Calculated properties

substitutional C on the O site in the TiN(001)/m-HfO<sub>2</sub>(010)/TiN(001) metal–insulator–metal stack, in m-HfO<sub>2</sub>, 9.3 Å from the outermost atomic plane of the electrode at interface 1, coordinated by 3 Hf, 9.4×10¹³ cm⁻² / r2SCAN meta-GGA (remark: one site in one model) / defect charge state q at the Fermi level of the electrode -2 e / Bader charge transfer from defect to electrode, in electrons gained by the electrode -0.89 / Bader charge on C -1.93 e / shortest bond length of the C atom, to Hf 2.07 Å
O vacancy (V_O) in an MIM stack of monoclinic ZrO<sub>2</sub>(010) with TiN(001) electrodes, 5.5 more O atoms/nm², in m-ZrO<sub>2</sub>, 9.7 Å from the outermost atomic plane of the electrode at interface 2, coordinated by 4 Zr, 9.2×10¹³ cm⁻² / r2SCAN meta-GGA (remark: one site in one model) / defect charge state q at the Fermi level of the electrode 1 e / Bader charge transfer from defect to electrode, in electrons gained by the electrode 0.35 / smallest Zr-Zr separation across the vacancy 3.56 Å